First-principles data

Compound; Space group; System; Functional; Remark; Result
an O vacancy near the interface of amorphous La2O3 on amorphous HfO2; -; 5.2 Å into the amorphous HfO2 from interface 2, at a site bonded to 3 Hf; TASK; "one site in one model; includes a wider rearrangement of the stack; not converged with the cell's size; a lower structure may be missing; the same calculation in HSE06 missed its lab check"; (+2/0) charge transition level above the VBM of amorphous La2O3 3.36 eV
amorphous In-Ga-Zn-O (In:Ga:Zn = 2:1:3); -; O atom (neighbours Ga at 1.83 Å (which has 4 O), Zn at 1.91 Å (4 O), In at 2.08 Å (5 O)), defect-free, melt-quenched sample 3; HSE06 ΔSCF on r2SCAN geometries; "not checked against measurements; a learned potential made the glass"; O 1s core-level binding energy shift relative to the O average in the defect-free film -0.01 eV
dimer-reconstructed Si(100)-(2×1) surface with each dimer atom capped by one H; -; etch step Cl(g) → Cl (on its neighbour Si), with the surface's Si-Si parted (the first reaction of Cl• near the Si-Si back bond of (*Si)2(*SiH)SiCl), surface unit cell of 1.18 nm²; RPBE//r2SCAN+rVV10; "not checked against measurements; the path was followed in a higher electronic state; without the halogen atom's spin-orbit coupling"; reaction energy relative to the separated reactants -1.20 eV
aqueous cleavage of the Si-O bond of Si(CH3)2-O in the ring Si(CH3)2O(SiH2O)3 (a cluster model of a low-k organosilicate) by water (helped by H3PO4); -; extra explicit H2O: 3, etchant: 1 mol/L, pathway: direct, no adduct; r2SCAN-D4/SMD//B3LYP-D4; "this method missed its lab check; the change with temperature is unreliable"; "log10 k (Eyring, per bond, k in s⁻¹, 80 °C, 1 M etchant) -4.2; log10 k (Eyring, per bond, k in s⁻¹, 160 °C, 1 M etchant) -2.9"
InGaZnO4; P2/m; Mg_Zn–N_O center, cation-ordered model, O sublattice site surrounded by 2 Ga + 2 Zn at 1.99 Å on average, spin moment 1 μB at charge +2 and 0 μB at charge +1, higher-energy local minimum at charge +1; DFT-r2SCAN; "one charge is never the lowest (negative U); the pair isn't bound at some charges; from an extrapolated curve; such values missed their lab check"; "Franck–Condon energy E_FC in final charge state +2, from the ground-state geometry of initial charge state +1 1.06 eV; S (q = +2, from the q = +1 geometry) 27"
SiO2(101) (α-cristobalite, 4.9 single silanols/nm²); -; "band of the C-H stretch of CH2 bonded to C and N (the 3rd highest in wavenumber of 3 such; 2 modes per cell) at the reacting site after the step O-H* + SiMe3(NC4H8) → O-SiMe2(NC4H8)* + CH4, 1.6 nm² supercell"; r2SCAN+rVV10; "such values missed their lab check in r2SCAN+rVV10; the product may have lower forms"; "harmonic freq. (intensity-weighted avg.) 2960 cm⁻¹; anharmonic vibrational frequency in the Morse approximation 2828 cm⁻¹; harmonic vibrational frequency upon H-to-D isotopic substitution 2160 cm⁻¹"
gas-phase dissociation PMe2(OiPr) → PMe2 + OiPr; -; -; ωB97M-V//ωB97X-D3(BJ); not checked against measurements; bond dissociation energy at 0 K 3.70 eV
GaAlAs2 (P-4m2) with Se on 1.56% of the As sites (3.4×10²⁰ cm⁻³); -; ordered alloy, periodic array of neutral dopants, at the undoped r2SCAN lattice, no spin-orbit coupling; DFT-r2SCAN; not checked against measurements; "Fermi energy measured from the bottom of the conduction band for rigid filling of the undoped host bands with as many electrons 0.357 eV; DOS at the Fermi level in the rigid-band approximation (undoped host, same electron density) 3.3e+21 per eV per cm³"
4H-SiC; -; Si_C–V_C center, 4H polytype, charge -1, C1 symmetry, local vibrational mode: the highest of 2, mainly a stretch of Si-Si, in a phonon gap; DFT-r2SCAN; its lab check passed, but had no case like this; "²⁸Si→³⁰Si isotope shift of the harmonic frequency for the defect's Si atom -9.2 cm⁻¹; isotope shift of the harmonic wavenumber for ³⁰Si in place of ²⁸Si at a Si 2.16 Å from the defect's Si -4.5 cm⁻¹"
vacant As site close to the coherent, pseudomorphic Al0.25Ga0.75As/GaAs(001) interface; -; 2.1 Å from interface 1 on the Al0.25Ga0.75As side, at a site with 1 Al and 3 Ga nearest neighbours; TASK; "one site in one model; one charge is only metastable; the same calculation in HSE06 missed its lab check"; "defect transition level (+3/+2) above E_V of GaAs -0.10 eV; defect transition level (+3/+1) above E_V of GaAs -0.30 eV; defect transition level (+2/+1) above E_V of GaAs -0.49 eV"
c-BN; -; F_N defect, defect charge of +2; HSE06 (partly with r2SCAN force constants) + T-matrix; "not checked against measurements; the defect's scattering is probably a little low; a charged defect's resonance can depend on the cell's size"; ν_res, lowest resonant scattering frequency of phonons, sharp or broad, from phase shifts 6.0 THz
wurtzite GaN; -; Zn_Ga–Zn_Ga center, charge -1, spin 1/2, about Cs symmetry, nucleus: N with 3 Ga at 1.92 to 1.93 Å and 1 Zn at 2.02 Å, 3.21 Å from the atom with the most spin, mean of 2 alike; r2SCAN on HSE06 geometries; the sign means little, as η is near 1; ¹⁴N nuclear quadrupole coupling constant 0.45 MHz
amorphous indium zinc oxide with an atomic In:Zn ratio of 1:3; -; "O atom (of a hydroxyl; neighbours Zn at 1.91 Å (which has 4 O), In at 2.16 Å (5 O), In at 2.17 Å (6 O); H at 1.073 Å; 1.07 Å from the defect) at interstitial H (charge +1; as a hydroxyl; nearest metals Zn at 2.4 Å, Zn at 2.5 Å, In at 2.6 Å, In at 2.7 Å and In at 2.7 Å)"; r2SCAN with a full core hole; "such values missed their lab check; a learned potential made the glass"; "ΔE_onset (O K-edge XAS, relative to the same atom without the defect) 1.63 eV; defect-induced shift of the same atom's O K-edge absorption centroid 1.37 eV"
α-Al2O3; R-3c; interstitial Ir, charge -2, spin 1/2, about C1 symmetry, nucleus: Ir with 4 Al at 2.21 to 2.53 Å and 4 O at 2.28 to 2.51 Å, part of the defect and with the most spin; DD-PBE0 on HSE06 geometries; "transition-metal guests' couplings missed their lab check; a lower, rearranged state exists; much of the isotropic part may be the PAW potential's error; the PAW potential made test molecules' isotropic parts too large; the orbital term is left out, and may be large; the isotropic part lacks core polarization"; A_iso(¹⁹³Ir) 514 MHz
AlN(10-10) with 1 ML NH2 atop surface Al and 1 ML H atop surface N (one per site); -; "band of the bend of NH bonded to Al and Hf (mixed with the antisymmetric Al-N stretch of NH bonded to three Al; the lower in wavenumber of 2 such; one mode per cell) at the reacting site before the step N-H* + N-Hf(NH2)3* → (N)2Hf(NH2)2* + NH3 (earlier: HfCl4 binds at N-H and loses Cl as HCl, then NH3 replaces the grafted group's Cl with NH2, releasing HCl (three times)), 0.9 nm² supercell"; r2SCAN+rVV10; "not checked against measurements; less sure, as it couples to atoms that were held"; IR band intensity per simulation cell (electric field along the surface normal) 0.1 km/mol
amorphous GeSe2; -; one HF molecule, at one cell's bottleneck, centred 2.07 Å from the nearest atom of the undisturbed glass, closest contact H to Se 2.05 Å; r2SCAN+rVV10; "not checked against measurements; a learned potential made the glass; a lower path may be missing"; "energy barrier for permeation from the gas phase to the highest saddle point on the most favourable path through the glass 0.15 eV; migration energy E_m (deepest site to the peak of the lowest-barrier path across the glass) 0.62 eV; ZPVE contribution to the permeation energy barrier 0.04 eV"
amorphous In-Ga-Zn-O (In:Ga:Zn = 1:4:1); -; "O atom (neighbours Ga at 1.85 Å (which has 4 O), Ga at 1.95 Å (5 O), In at 2.10 Å (5 O); 2.66 Å from the defect) at an O vacancy (charge 0; the missing O was bonded to 3 In and 1 Ga; nearest metals Ga at 1.6 Å, In at 1.8 Å, In at 2.6 Å, In at 2.7 Å and Ga at 3.2 Å), broadening of 1 eV, energy axis shifted so the ZnO peak matches experiment"; r2SCAN with a full core hole; "not checked against measurements; a learned potential made the glass"; "maximum cross-section σ_max of the 1st of 3 O K-edge absorption peaks 1.05 Mb; O K-edge XAS peak cross-section (peak 2 of 3) 0.69 Mb; oxygen K-edge X-ray absorption cross section at peak 3 of 3 0.63 Mb"
ScBr3* on Al/Sc-terminated Al3Sc(111) precovered with 16.4 Al*/nm²; -; 1.16 nm² surface supercell; optB88-vdW//rev-vdW-DF2; "the same calculation in rev-vdW-DF2 missed its lab check on clean surfaces; the surface itself rearranges"; "adsorption energy, with more negative values meaning stronger binding -3.08 eV; adsorption energy penalty vs. the clean surface (positive = weaker binding) 0.21 eV"
third transition structure along the Si–N scission pathway for the aqueous reaction of H2PO4⁻ with silicon nitride modeled as a Si(NH2)(OH)2-NH2 cluster; -; "3 further explicit waters, etchant at 1 mol/L, associative path; at this point: Si-N breaks"; ωB97M-V/SMD//B3LYP-D4; -; "Si-N Wiberg bond order (bond to the leaving group) 0.13; IAO atomic charge at the Si centre 1.87 e; partial charge on the leaving nitrogen from intrinsic atomic orbital analysis -0.84 e"
HfZrO4; Pc; Ta on Hf's site, net spin 1 μB at charge -2 and 0 μB at charge -3; DFT-r2SCAN; "one charge is never the lowest (negative U); a lower electronic state was found; such values missed their lab check"; "Franck–Condon energy E_FC in final charge state -2, from the ground-state geometry of initial charge state -3 1.03 eV; S (q = -2, from the q = -3 geometry) 37; ħω_eff, charge state q = -2, along the -2/-3 configuration coordinate 22 meV; Franck–Condon energy E_FC in final charge state -3, from the ground-state geometry of initial charge state -2 0.92 eV; S (q = -3, from the q = -2 geometry) 42; ħω_eff, charge state q = -3, along the -2/-3 configuration coordinate 16 meV"
clean W(110) surface; -; "O atom (in ClOW; bonded to W, and to W of the surface) of reacted WOCl4 (split into ClOW (on W) and 3 × Cl (on W)), at a coverage of 0.88/nm²"; r2SCAN ΔSCF on r2SCAN+rVV10 geometries; "not checked against measurements; other products may be lower"; "ΔBE(O 1s) vs. O bonded to W in WOCl4(g) (adsorbate-free surface work function Φ added) -3.91 eV; O 1s BE shift, initial-state part (adsorbate-free surface WF added, reference: O bonded to W in gas-phase WOCl4) -1.26 eV; O 1s BE shift due to final-state effects, referenced to O bound to W in WOCl4 vapor (WF of the adsorbate-free surface added to the BE) -2.65 eV"
amorphous indium zinc oxide with an atomic In:Zn ratio of 1:2; -; O atom (bonded to 2 In and 2 Zn at 2.06 to 2.13 Å), defect-free, melt-quenched sample 6; HSE06 on r2SCAN geometries; "such values missed their lab check; a learned potential made the glass"; C_Q(¹⁷O) 1.92 MHz
elementary step MoO2Br2* → MoOBr2* + O* on the Si termination of Mo3Si(110) at 17.7 nm⁻² Mo precoverage; -; 1.35 nm² surface supercell; harmonic transition-state theory on rev-vdW-DF2; "this method missed its lab check on clean surfaces' barriers; it may split as it lands; the barrier may be too high, as the path starts above the reactants' lowest state; may be too fast, as any rise to the separated fragments isn't counted"; "log10 of the forward rate coefficient in s⁻¹ at 200 °C 8.0; log10 of the forward rate coefficient in s⁻¹ at 300 °C 8.7; log10 of the forward rate coefficient in s⁻¹ at 400 °C 9.3"
reaction Al(Me-amd)(CH3)* → Al(Me-amd)* + CH3* on Al-terminated NiAl(100); -; Me-amd: N,N'-dimethylacetamidinate; optB88-vdW//rev-vdW-DF2; this method puts whole depositions too far uphill; energy change of the surface reaction, each species adsorbed on its own 0.03 eV